Task: estimate the r2SCAN meta-GGA result for β-BaB4O7.
Answer: V/N 8.9 A^3/atom